First-principles data

With r2SCAN+rVV10, we obtain for NbHTeS [R3m] an avg. Bader vol. (Nb) of 12.1 Å^3, an avg. Bader vol. (H) of 4.6 Å^3, an avg. Bader vol. (Te) of 29.2 Å^3 and an avg. Bader vol. (S) of 23.9 Å^3. Calculations on BaNiSi [Cmce] with r²SCAN yield an avg. Bader vol. (Ba) of 28.4 Å^3, an avg. Bader vol. (Ni) of 20.1 Å^3 and an avg. Bader vol. (Si) of 24.3 Å^3. Calculations on PdPtAl [P63/mmc] with r²SCAN yield an avg. Bader vol. (Pd) of 18.4 Å^3, an avg. Bader vol. (Pt) of 19.4 Å^3 and an avg. Bader vol. (Al) of 5.7 Å^3. Calculations on KCuC2 [P42/mmc] with r²SCAN yield an avg. Bader vol. (K) of 23.7 Å^3, an avg. Bader vol. (Cu) of 26.8 Å^3 and an avg. Bader vol. (C) of 19.6 Å^3.